Calculated properties

- V on a GaN(0001̄) substrate: r2SCAN with HSE06 band edges (remark: this method failed its lab check) Schottky barrier Φn 0.48 eV, Schottky barrier Φp 2.67 eV
- HgCdO₂(100) contacted by Pd(111): r2SCAN+rVV10 with HSE06 band edges (remark: this method failed a lab check: a barrier's change between two metals on one substrate) Schottky barrier Φn 0.24 eV, Schottky barrier Φp 1.61 eV
- Nb₀.₉Zr₀.₁O₂.₄₅ gate dielectric on 4H-SiC: r2SCAN with hybrid band edges (remark: a learned potential made the glass; this method failed a lab check: barrier for electrons) conduction band offset (Nb₀.₉Zr₀.₁O₂.₄₅ relative to 4H-SiC) -0.155 eV
- HfRh₃ on a c-BN(001) substrate: r2SCAN with HSE06 band edges (remark: this method failed its lab check) Schottky barrier Φn 3.27 eV, Schottky barrier Φp 2.51 eV
- ZrIr₃ on a CdSe(0001) substrate: r2SCAN with HSE06 band edges (remark: this method failed its lab check) Schottky barrier Φn -0.40 eV, Schottky barrier Φp 1.82 eV
- 1L PtTe₂/Ti(101̄1): r2SCAN+rVV10 with HSE06 band edges (remark: the sheet didn't stay whole; this method failed a lab check: a barrier's change between two contacts, against spectra) Schottky barrier Φn 1.142 eV, Schottky barrier Φp -0.491 eV
- Pd(001) on YVO4(110) (zircon structure): r2SCAN+rVV10 with HSE06 band edges Schottky barrier Φn 0.73 eV
- NbRh on a SiGe(110) substrate: r2SCAN with HSE06 band edges (remark: this method failed its lab check) Schottky barrier Φn 0.71 eV, Schottky barrier Φp 0.33 eV
- RuSb on a 6H-SiC(0001̄) substrate: r2SCAN with HSE06 band edges (remark: this method failed its lab check) Schottky barrier Φn 1.20 eV, Schottky barrier Φp 1.71 eV
- TiP on a 4H-SiC(0001) substrate: r2SCAN with HSE06 band edges (remark: this method failed its lab check) Schottky barrier Φn 0.93 eV, Schottky barrier Φp 2.20 eV
- TiZn3 on β-Ga2O3(100): r2SCAN with HSE06 band edges (remark: this method failed its lab check) Schottky barrier Φn 0.31 eV, Schottky barrier Φp 3.88 eV
- GeS(100) contacted by CuAl₂(110): r2SCAN+rVV10 with HSE06 band edges (remark: this method failed a lab check: a barrier's change between two metals on one substrate) Schottky barrier Φn 0.77 eV, Schottky barrier Φp 0.92 eV
- Ni(001)–baddeleyite-structured ZrO₂(1̄11) interface: r2SCAN+rVV10 with HSE06 band edges Schottky barrier Φn 1.79 eV; vs measured: Ni on ZrO2: Schottky barrier for electrons 3.2 eV (ALD film on (100) Si, internal photoemission)
- Au(111)–CaMoO₄(001) interface: r2SCAN+rVV10 with HSE06 band edges Schottky barrier Φn 1.15 eV
- CuAl₂ on an AlAs(110) substrate: r2SCAN with HSE06 band edges (remark: this method failed its lab check) Schottky barrier Φn 0.84 eV, Schottky barrier Φp 1.15 eV
- LaZn on a ZnO(101̄0) substrate: r2SCAN with HSE06 band edges (remark: this method failed its lab check) Schottky barrier Φn -0.17 eV, Schottky barrier Φp 2.67 eV